## Fd-3m La2Zr2O7(110) on F-43m YNiSb(110)
r2SCAN+rVV10 with HSE06 band edges results
valence band offset ΔEv (positive if lower in YNiSb): -3.89 eV
conduction band offset ΔEc (positive if lower in YNiSb): 1.25 eV

## Fm-3m AgCl(110) on F-43m BP(110)
r2SCAN+rVV10 with HSE06 band edges results
valence band offset ΔEv (positive if lower in BP): -1.23 eV
conduction band offset ΔEc (positive if lower in BP): -0.823 eV

## F-43m AgI(110) on Fd-3m Si(111), fit 4
r2SCAN+rVV10 with HSE06 band edges results
valence band offset ΔEv (positive if lower in Si): -0.531 eV
conduction band offset ΔEc (positive if lower in Si): 0.629 eV

## R-3c AlF3(10-11) on P63/mmc LiNbO2(0001)
r2SCAN+rVV10 with HSE06 band edges results
valence band offset ΔEv (positive if lower in LiNbO2): -8.47 eV
conduction band offset ΔEc (positive if lower in LiNbO2): -0.0788 eV

## tetragonal Bi2OS2 (001)/cubic BaO (100) interface, lattice match 2
r2SCAN+rVV10 with HSE06 band edges results
valence band offset ΔEv (positive if lower in BaO): -0.554 eV
conduction band offset ΔEc (positive if lower in BaO): -2.84 eV

## trigonal CaMg2N2 (0001)/rhombohedral CaSnF6 (01-12) interface
r2SCAN+rVV10 with HSE06 band edges results
valence band offset ΔEv (positive if lower in CaSnF6): 6.03 eV
conduction band offset ΔEc (positive if lower in CaSnF6): 1.36 eV

## cubic KCl (100)/GaSe (0001) [P-6m2] interface
r2SCAN+rVV10 with HSE06 band edges results
valence band offset ΔEv (positive if lower in GaSe): -1.94 eV
conduction band offset ΔEc (positive if lower in GaSe): 2.88 eV

## tetragonal CuAlSe2 (103)/tetragonal CuInSe2 (103) interface
r2SCAN+rVV10 with HSE06 band edges results
valence band offset ΔEv (positive if lower in CuInSe2): -0.289 eV
conduction band offset ΔEc (positive if lower in CuInSe2): 1.28 eV

## monoclinic Pb2O3 (100)/cubic Rb2S (110) interface
r2SCAN+rVV10 with HSE06 band edges results
valence band offset ΔEv (positive if lower in Rb2S): -0.981 eV
conduction band offset ΔEc (positive if lower in Rb2S): -1.95 eV

## P-3m1 La2O2S(01-11) on C2/c BiVO4(11-1)
r2SCAN+rVV10 with HSE06 band edges results
valence band offset ΔEv (positive if lower in BiVO4): 0.796 eV
conduction band offset ΔEc (positive if lower in BiVO4): 1.74 eV

## Fdd2 Ag2O3(010) on R-3m CdCN2(01-12)
r2SCAN+rVV10 with HSE06 band edges results
valence band offset ΔEv (positive if lower in CdCN2): -1.14 eV
conduction band offset ΔEc (positive if lower in CdCN2): -3.04 eV

## P42/mnm MgH2(110) on C2/m Ga2O3(100)
r2SCAN+rVV10 with HSE06 band edges results
valence band offset ΔEv (positive if lower in Ga2O3): 1.52 eV
conduction band offset ΔEc (positive if lower in Ga2O3): 2.23 eV